First-principles data

We ran DFT-PBE on Ag3O4 in P21/c, #14 and found that its heat of formation is -0.03 eV atom⁻¹.
When MoGaRbI7 in Cmc21, #36 is calculated with r2SCAN+rVV10, the heat of formation is -0.73 eV atom⁻¹.